Computed values

(101) surface of α-cristobalite SiO₂ with a single-silanol density of 4.9 nm⁻², surface O atom (bonded to Si, and to Zn of the adsorbate; 0.4 Å below the adsorbate-free surface's top heavy atom) beside the adsorbed product of the step O-ZnCl* + Sb(SiMe3)3 → O-Zn(Sb(SiMe3)2)* + SiMe3Cl (earlier: ZnCl2 binds at O-H and loses Cl as HCl), coverage 0.61 per nm² | r2SCAN ΔSCF on r2SCAN+rVV10 geometries (remark: its lab check passed, but had no case like this; the product may have lower forms) | O 1s core-level shift excluding final-state screening, relative to the same line of the substrate -0.96 eV